When MgCdS2 (F-43m) is calculated with DD-RSH-CAM with spin-orbit coupling, the computed band gap is 3.79 eV. When Ce10Co2Si5 (I422, no. 97) is calculated with r²SCAN, the states at Fermi level is 0.834 per eV per atom. When Tl2PdI5Cl (Pc, no. 7) is calculated with HSE, the computed least direct gap is 0.90 eV. We ran GGA-PBEsol on La2Ru3Ga (R-3m, no. 166) and found that its density is 9.82 g/cm³ and its states at Fermi level is 1.18 per eV per atom. When KMnGa2O5 (C2/m, no. 12) is calculated with r2SCAN+U, the largest atomic moment is 3.29 μB, the magnetisation is 0.00 T and the lead of parallel spins over the best other order is -23 meV per magnetic atom. We ran r²SCAN on ThIr2B3 (P6/mmm, no. 191) and found that its volume is 13.3 Å³ per atom. We ran r²SCAN on SrYCo2O6 (Cm) and found that its formation energy is -2.23 eV per atom. When MgSiH2F8 (P-1) is calculated with r2SCAN+rVV10, the volume is 10.5 Å³ per atom. We ran r²SCAN on La2Pt2Sb (Immm, no. 71) and found that its formation energy is -1.23 eV per atom. We ran r²SCAN on LaCdAsO (P4/nmm, no. 129) and found that its volume is 20.8 Å³ per atom. When GdHS (P6_3/mmc, no. 194) is calculated with r²SCAN, the bulk modulus is 93 GPa. When MgCrF6 (R-3, no. 148) is calculated with HSE, the computed least direct gap is 3.29 eV. When Mg5V3O8 (C2, no. 5) is calculated with r2SCAN+U, the largest atomic moment is 2.20 μB, the magnetisation is 0.00 T and the lead of parallel spins over the best other order is -184.2 meV per magnetic atom. We ran r2SCAN+U on Na3Cr4O12 (P1, no. 1) and found that its density is 2.85 g/cm³ and its energy above competing phases is 20 meV/atom. When CaBe4CdAs4 (P-3m1, no. 164) is calculated with HSE, the computed least direct gap is 1.97 eV and the density is 4.72 g/cm³. When ordered KMg0.5Cd0.5Br3 (P2_1/m, no. 11) is calculated with DD-RSH-CAM with spin-orbit coupling, the computed band gap is 5.91 eV.